DFT results

RPBE at r²SCAN's lattice predicts that the O_{i}–H_{i} pair in HfZrO4 (Pc) (C1-symmetric defect in the -3 charge state, polar orthorhombic host with alternating hafnium and zirconium (001) planes) has a bond length H-Zr (the shortest at the defect, 96-site cell, one k-point) of 1.920 Å and a mean distance from O to 2 Zr neighbours (for the defect's O, 96-site cell, one k-point) of 2.075 Å.
RPBE at r²SCAN's lattice predicts that the H_{i}–Zr_{Al} pair in sapphire (Al2O3) (C3 geometry, q = 0) has a bond length H-Zr (at the defect) of 1.731 Å.